DFT results

r²SCANh run on triclinic Cu2As2ClF9 (P1), pair in the close arrangement (remark: not the ground state; doubtful: it includes the strain energy of another functional's geometry) finished: pair interaction energy (negative = attractive) = -0.034 eV
SevenNet-l3i5 (machine-learned potential) run on monoclinic Ag4Cu4PO5 (C2), far configuration finished: pair interaction energy (negative = attractive) = -0.390 eV
HSE06 run on monoclinic TaMo7Ga4C4 (C2/m), pair in the close arrangement (remark: doubtful: it includes the strain energy of another functional's geometry) finished: pair interaction energy (negative = attractive) = -0.012 eV
WC run on triclinic Hf2Nb16C15 (P1), far configuration (remark: doubtful: it includes the strain energy of another functional's geometry) finished: pair interaction energy (negative = attractive) = 0.128 eV
optPBE-vdW run on triclinic Ga6Al15Si2P19 (P1), far configuration (remark: doubtful: it includes the strain energy of another functional's geometry) finished: pair interaction energy (negative = attractive) = -0.255 eV
HSE06 run on triclinic Ge14Sb2Se19 (P1), pair arrangement: intermediate (remark: doubtful: it includes the strain energy of another functional's geometry) finished: pair interaction energy (negative = attractive) = 0.397 eV
r2SCAN run on orthorhombic Ir4NbSn7 (Immm), pair in the close arrangement (remark: doubtful) finished: pair interaction energy (negative = attractive) = 0.229 eV
HSE06 run on tetragonal Sc8Se7N (I4/mmm), far configuration (remark: doubtful: it includes the strain energy of another functional's geometry) finished: pair interaction energy (negative = attractive) = 0.640 eV